Computed values

Calculations on an O atom (bonded to 1 In, 1 Ga and 1 Zn; 3.68 Å from the defect) at interstitial H (charge +1; as a hydroxyl; nearest metals Zn at 2.3 Å, Ga at 2.5 Å, Zn at 2.5 Å, In at 2.6 Å and Zn at 2.9 Å) in amorphous oxide with a metal composition of In:Ga:Zn = 1:1:4 with HSE06 on r2SCAN geometries (remark: such values missed their lab check; a learned potential made the glass; includes a lasting rearrangement of the glass) yield a ¹⁷O C_Q of 5.29 MHz.

Calculations on an O atom (bonded to 1 In and 2 Zn; to 1 In and 3 Zn without the defect; 1.88 Å from the defect) at interstitial H (charge +1; as a hydroxyl; nearest metals Zn at 2.4 Å, Zn at 2.5 Å, Zn at 2.6 Å, In at 2.7 Å and Zn at 2.9 Å) in InGaZnO4 with an amorphous structure with HSE06 on r2SCAN geometries (remark: such values missed their lab check; a learned potential made the glass; includes a lasting rearrangement of the glass) yield a ¹⁷O C_Q of 3.06 MHz.

With r2SCAN, we obtain for an O atom (bonded to 3 In and 1 Zn at 1.94 to 2.27 Å) in amorphous oxide with a metal composition of In:Ga:Zn = 4:1:1 (pristine, quenched model 4) (remark: such values missed their lab check; a learned potential made the glass) a ¹⁷O C_Q of 2.26 MHz and a η (EFG) of 0.84.

With r2SCAN, we obtain for an O atom (bonded to 1 In and 3 Zn; 2.57 Å from the defect) at interstitial H (charge +1; as a hydroxyl; nearest metals Zn at 2.5 Å, Zn at 2.5 Å, Zn at 2.6 Å, Zn at 2.6 Å and Zn at 2.6 Å) in amorphous ternary oxide containing indium and zinc in a mole ratio of 1 to 3 (remark: such values missed their lab check; a learned potential made the glass; includes a lasting rearrangement of the glass) a ¹⁷O C_Q of 2.77 MHz and a η (EFG) of 0.39.

With HSE06 on r2SCAN geometries, we obtain for an O atom (bonded to 3 In and 1 Zn; 2.79 Å from the defect) at interstitial H (charge -1; as H on metal; nearest metals Zn at 1.6 Å, Ga at 1.8 Å, In at 3.0 Å, In at 3.2 Å and Zn at 3.3 Å) in amorphous oxide with a metal composition of In:Ga:Zn = 2:1:1 (remark: such values missed their lab check; a learned potential made the glass; usually not the lowest form at this charge) a ¹⁷O C_Q of 2.91 MHz.

Calculations on an O atom (bonded to 3 In and 1 Zn; 3.64 Å from the defect) at an O vacancy (charge 0; the missing O was bonded to 1 In, 2 Ga and 1 Zn; nearest metals Ga at 1.5 Å, In at 1.9 Å, Zn at 2.0 Å, Ga at 2.4 Å and In at 3.2 Å) in amorphous oxide with a metal composition of In:Ga:Zn = 2:1:3 with LAK on r2SCAN geometries (remark: such values missed their lab check; a learned potential made the glass) yield a ¹⁷O C_Q of 2.74 MHz.

With LAK on r2SCAN geometries, we obtain for an O atom (bonded to 3 In and 1 Ga at 1.84 to 2.57 Å) in amorphous oxide with a metal composition of In:Ga:Zn = 2:2:1 (pristine, quenched model 1) (remark: such values missed their lab check; a learned potential made the glass) a ¹⁷O C_Q of 3.78 MHz.

Calculations on an O atom (bonded to 2 In, 1 Ga and 1 Zn at 1.93 to 2.26 Å) in amorphous oxide with a metal composition of In:Ga:Zn = 4:2:3 (pristine, quenched model 2) with HSE06 on r2SCAN geometries (remark: such values missed their lab check; a learned potential made the glass) yield a ¹⁷O C_Q of 2.79 MHz.

With r2SCAN with semicore states, we obtain for an O atom (bonded to 4 Zn at 1.92 to 2.09 Å) in amorphous oxide with a metal composition of In:Ga:Zn = 1:1:2 (pristine, quenched model 2) (remark: such values missed their lab check; a learned potential made the glass) a ¹⁷O C_Q of 2.39 MHz.